Simulation summary

## m-HfO2, (S_O + Ba_Hf) complex, charge +1, spin 1/2, on the O site with 3 Hf at a mean 2.08 Å, about C1 symmetry, nucleus: O with 3 Hf at 2.04 to 2.13 Å, 2.46 Å from the atom with the most spin
hybrid DFT (HSE06) results
remark: this charge is never the stable one
p-projected spin magnetization within the atom's PAW sphere: 0.078 electrons